Sb substituted for a single top-layer Si atom at the Si/Ti-terminated (131) face of C54-structured TiSi2, unit cell with a < b < c; rev-vdW-DF2; perpendicular height of antimony measured from the outermost atoms of the clean surface: 0.59 Å; off-center displacement of Sb: 0.59 Å; shortest d(Sb–Ti): 2.72 Å; shortest d(Sb–Si): 2.84 Å; atoms-in-molecules (AIM) charge of antimony: -0.59 e; largest atomic displacement in the host lattice: 0.22 Å